DFT results

Crystal; Symmetry; Theory; Volume [Å³ per atom]
intermetallic NiPd2Sn4; No. 8; r²SCAN; 19.7